With HSE06 ΔSCF on r²SCAN+rVV10 geometries, we obtain for an O atom (bonded to C, and to Mg of the surface; accepting an H bond from O) of intact adsorbed acetylacetone (enol) on clean MgO(100) (coverage 0.71 × 10¹⁴ cm⁻²) (remark: not checked against measurements; at best metastable, as a reacted form is lower; less sure, as electrons probably drifted into a level that the hole pulls down) an O 1s core-level shift vs. C-bonded O in gaseous Hacac of -0.13 eV.

With LAK + Landauer transport, we obtain for O at the asymmetric 60° grain boundary (-9 3 4)/(-5 -1 20) in C11b MoSi2 (lowest arrangement found, 3.32 solute atoms per nm²) (remark: the same calculation in r2SCAN missed its lab check on pure metals' clean boundaries; the solute changed the boundary's structure; a lower structure may exist; sensitive to the cell, as the crystal has few channels; may not be converged) an additional specific resistance due to the solute of 9.9 fΩ m², an areal resistance of 36.1 fΩ m², an average reflection probability R for electrons incident from the (9̄ 3 4) grain of 78.9 %, an average reflection probability R for electrons incident from the (5̄ 1̄ 20) grain of 81.6 % and an area-normalised Landauer conductance, G/A of 0.02224 ×10¹⁵ S/m².

With r²SCAN on HSE06 geometries, we obtain for a V_Hf center in monoclinic HfO₂ (charge -3, spin 1/2, about C1 symmetry, nucleus: Hf with 7 O at 2.06 to 2.22 Å, 3.17 Å from the atom with the most spin) (remark: this charge is never the stable one) an atomic spin population (Voronoi partitioning) of -0.002 electrons.

Calculations on the aqueous cleavage of the Zn-O bond of Zn(OH)(H2O)2-OGa(OH)2(H2O) (a cluster model of an oxide of In, Ga, Zn or Sn, such as IGZO or ITO) by oxalic acid (3 additional explicit water molecules, 1 M etchant, pathway in which the metal first binds the incoming group) with PBE0-D3(BJ)/SMD//B3LYP-D4 (remark: this method missed its lab check; includes the metal's uptake of water; the metal may hold too few waters; forms with a further bridge, which can be much lower, were left out) yield a Gibbs free energy of the fourth transition state (Zn-O bond cleavage) relative to the separated reactants at 25 °C of -45.7 kJ/mol and a Gibbs free energy of the product complex relative to the separated reactants at 25 °C of -73.3 kJ/mol.

With HSE06 on r²SCAN+rVV10 geometries, we obtain for Cd-doped, O-deficient tetragonal HfO₂ (P42/nmc) with Cd on 9.38% of cation sites and compensating vacancies on 4.69% of O sites (fully relaxed, single Hf₂₉Cd₃O₆₁ SQS) (remark: not checked against measurements; the tetragonal cell is distorted, and is tetragonal only on average) a HOMO offset relative to the polar orthorhombic Pca2_1 phase, with levels aligned at the anions of -0.05 eV and an E_CBM − E_CBM(polar Pca21 phase), aligned at the anions of 0.61 eV.

Calculations on an O atom (in CO; bonded to C) of reacted Co(CO)3(NO) (split into C2CoNO3 (on Co and Si) and CO (on Co)) on bare CoSi2(111), ending in a Si-Co-Si trilayer (coverage 0.91 per nm²) with r²SCAN+rVV10 (remark: other products may be lower) yield an interatomic distance between bonded O and C atoms of 1.15 Å and a height above the topmost non-hydrogen atom of the adsorbate-free surface of 2.6 Å.

Calculations on interstitial H in alpha-quartz SiO2 (P3221) with HSE06 yield a maximum stable charge state of 1 e and a lower limit of the stable charge states of -1 e.

Calculations on Cu migration by the vacancy mechanism in TiC (Fm-3m) (on Ti's site, paired with a vacancy of Ti, rich limits set by the pure elements or spontaneous vacancies, ignoring other compounds) with PBEsol on r²SCAN geometries (remark: the same calculation in r2SCAN missed its lab check; a lower path may be missing; diffusion in real samples may be far faster) yield a Q with thermal equilibrium vacancies (Ti-rich limit) of 6.60 eV and a Q with thermal equilibrium vacancies (C-rich limit) of 5.93 eV.

With HISS, we obtain for vacant O site near the boundary between non-crystalline Al₂O₃ and non-crystalline SiO₂ (1.2 angstroms inside the Al₂O₃ (amorphous) from interface 1) (remark: one site in one model; a metastable level in HSE06; the same calculation in HSE06 missed its lab check) a Fermi level above the amorphous Al₂O₃ VBM at which charge states +1 and 0 have equal formation energy of 4.18 eV.

With DD-r²SCAN + one-dimensional multiphonon theory with HSE06 coupling, we obtain for a V_N center in sinoite (Si₂N₂O) (net magnetization 0 μB (q = -1), 1 μB (q = -2)) (remark: such values missed their lab check badly, and real capture can be far faster) a direct nonradiative multiphonon electron capture cross section at T = 300 K, initial charge state -1 of 4e-18 cm².

Calculations on the MoSe₂/H-WSTe heterobilayer (AbA CbC stacking, Janus layer S–W–Te, all listed bottom to top) (sites labeled bottom to top, uppercase for anions and lowercase for cations, strained to the same lattice parameter) with LDA (remark: not checked against measurements) yield a valence band maximum with respect to the top-surface vacuum level of -3.845 eV and a CB edge position vs. top vacuum level of -3.320 eV.

With PBE0-D3(BJ)//ωB97X-D3(BJ), we obtain for the gas-phase dissociative electron attachment e⁻ + PH2(NHMe) → PH2 + NHMe⁻ (remark: not checked against measurements) a thermochemical threshold Eth(0 K) of 2.67 eV.

With RPBE ΔSCF on r²SCAN+rVV10 geometries, we obtain for a C atom (bonded to H and 2 C; one of 4 alike) of intact adsorbed benzotriazole on clean C54-TiSi₂(001) (coverage 0.64 × 10¹⁴ cm⁻²) (remark: not checked against measurements; the thin slab distorts; the surface is metastable, as it has a lower form) a core-level C 1s binding-energy shift (relative to C bonded to H and 2 C in gaseous benzotriazole, 1.38 and 1.41 Å from its heavy neighbours, after adding the adsorbate-free surface's work function) of -1.95 eV.

Calculations on MeCp-precovered Ir(111) (1.9 ligands/nm²) with adsorbed HCOO (A = 1.61 nm²) with optB88-vdW//rev-vdW-DF2 (remark: the same calculation in rev-vdW-DF2 missed its lab check on clean surfaces; the clean surface's cell may differ in width) yield an E_ads − E_ads(clean surface), positive if weaker of 0.01 eV.

With HSE06 on r²SCAN geometries, we obtain for an O atom (bonded to 2 Ga and 2 Zn; 3.13 Å from the defect) at interstitial H (charge +1; as a hydroxyl; nearest metals In at 2.5 Å, Ga at 2.5 Å, Zn at 2.5 Å, In at 2.5 Å and In at 3.0 Å) in non-crystalline InGaZnO₄ (remark: such values missed their lab check; a learned potential made the glass) a ¹⁷O NMR quadrupolar coupling parameter C_Q of 2.26 MHz.

Calculations on vacant O site near the boundary between non-crystalline HfO₂ and non-crystalline In₂O₃ (distance to interface 1 = 1.3 Å, in a-In₂O₃, nearest neighbors 1 × Hf, 3 × In) with TASK (remark: one site in one model; shallow levels aren't counted; a nearby site is lower; a lower state of another sort isn't counted; a lower structure may be missing) yield a lowest-formation-energy charge state across the whole amorphous In₂O₃ band gap of 2 e.